Simulation summary

1. a-InGaZnO4, Ga atom (neighbours O at 1.84, 1.85 and 1.87 Å; H at 1.59 Å; nearest metal Zn at 2.69 Å; 1.59 Å from the defect) at an O vacancy holding two H (charge 0; as two H on metals; the missing O was bonded to 1 In, 1 Ga and 1 Zn; nearest metals Ga at 1.9 Å, Zn at 2.3 Å, In at 2.5 Å, Ga at 2.8 Å and Ga at 3.1 Å): LAK on r2SCAN geometries (remark: such values missed their lab check; a learned potential made the glass; includes a lasting rearrangement of the glass) ⁷¹Ga QCC (C_Q) -14.1 MHz, quadrupole asymmetry parameter η 0.69